compound & space group & functional & density of states within about 0.4 eV of the Fermi level [states/eV per atom] & spin polarisation near the Fermi level [%] & highest zone-centre vibration of the computed cell [cm⁻¹] & largest spin moment on one atom [μB] \\
\hline
NiAuO2 & #166 & GGA-PBEsol & 0.546 & 50.67 & 581.2 & 0.709 \\